Simulation summary

[WC] ordered InAs0.25P0.5Sb0.25 [P-42m]: calculated band gap = 0.00 eV
[HSE06@PBE] AgHF2 [R-3m]: calculated band gap = 3.52 eV
[DFT (PBEsol)] TiO2, thin film exposing the (001) face, roughly 9 Å in thickness, outermost O sites occupied by Se: calculated band gap = 1.64 eV
[DFT (PBEsol)] LiBeAs [P4/nmm], (100) face, 14.9 Å thick layer: calculated band gap = 1.17 eV
[PBE0@PBE] scheelite-type AgReO4, (001) face, 8.7 Å thick layer: calculated band gap = 4.50 eV
[DFT-LDA] Li2AgGe [Fm-3m]: calculated band gap = 0.00 eV
[HSE06@PBE] CaMgC4 [Cm], (010) surface, 5.5 Å film: calculated band gap = 3.68 eV
[BLYP] ZrTi2N2O [I4mm], (110) surface, 10.9 Å film: calculated band gap = 0.00 eV